Simulation summary

Within rev-vdW-DF2//r2SCAN+rVV10, the reaction [C2F3O2]* + Mo(CO)6 → [C2F3O2]Mo(CO)5* + CO at a full inhibitor layer of CF3COOH (bound by CF3COOH + OH* → C2O2F3* + H2O; 3.4 per nm²), less one molecule per cell, on amorphous SiO2 surface with an OH density of 4.1 nm⁻² (1.45 nm² cell) (remark: not checked against measurements; an unconfirmed saddle; one patch of a glass that a learned potential made; the slab has a lower form) is found to have an E_TS relative to the separated reactants of 0.97 eV and an E_a from the adsorbed state of 1.46 eV.